First-principles data

Al2 Ga2 In3 N7 (I-4m2, No. 119) was studied in DFT-HSE06, where its heat of formation equals -0.5 eV/atom. Bi1 In1 Li2 Te4 (P2/m, No. 10) was studied in BEEF-vdW, where its atomic volume equals 29 Å3/atom. CsRbBr4 (C2/m) was studied in SG4 (remark: doubtful), where its CBM effective mass equals 0.89 m0. Within MACE-MPA-0 (machine-learned potential), Al1 Mo1 Nb1 W1 (P4mm, No. 99) is found to have a lowest zone-center optical phonon frequency (negative if imaginary) of 99.20 cm⁻¹.